A sheet of Ga3TeSeS (+1.5% biaxial strain in its plane) was studied in GLLB-SC, where its hole effective mass (harmonic mean over directions) equals 2.285 m_0.